DFT results

KCd<sub>2</sub>InSe<sub>4</sub> in I-42m, +1% biaxial strain in the (001) plane by MACE-MPA-0 (machine-learned potential) (remark: doubtful: it relaxed to a cell whose proportions differ from the given one's by over 8%; without LO-TO splitting) → highest zone-center phonon frequency 196 cm⁻¹
TaSiC<sub>2</sub> in R3m by SCAN+rVV10 → density of states within about 0.2 eV of the Fermi level 0.362 states/eV per atom, mean Fermi velocity 3.795 10⁵ m/s